Calculated properties

1. ZrSn<sub>2</sub>S<sub>6</sub> (P-31m): PET-OMAD-S+D3(BJ) (machine-learned potential) elastic tensor component C<sub>44</sub> 15.33 GPa, polycrystalline Poisson's ratio ν (Hill average) 0.256
2. AuCu<sub>2</sub>Sn<sub>3</sub> (R-3): PET-OMat-S (machine-learned potential) elastic tensor component C<sub>44</sub> 32.97 GPa, polycrystalline Poisson's ratio ν (Hill average) 0.326, polycrystalline longitudinal sound velocity 3.649 km s⁻¹, v<sub>t</sub> (polycrystal) 1.854 km s⁻¹, Θ<sub>D</sub> (elastic) 224.4 K
3. Zr<sub>3</sub>Pd<sub>2</sub>Al (P4/mmm): PET-MAD-S 1.6 (machine-learned potential) (remark: doubtful: it relaxed to a cell whose proportions differ from the given one's by over 8%) elastic tensor component C<sub>44</sub> 54.58 GPa, polycrystalline Poisson's ratio ν (Hill average) 0.388, polycrystalline longitudinal sound velocity 4.462 km s⁻¹, v<sub>t</sub> (polycrystal) 1.912 km s⁻¹, Θ<sub>D</sub> (elastic) 242.7 K
4. Fe<sub>4</sub>Co<sub>7</sub>Pt<sub>3</sub> (P4mm): EAM (force field) (remark: doubtful: it relaxed to a cell whose proportions differ from the given one's by over 8%) elastic tensor component C<sub>44</sub> 120.8 GPa, polycrystalline Poisson's ratio ν (Hill average) 0.361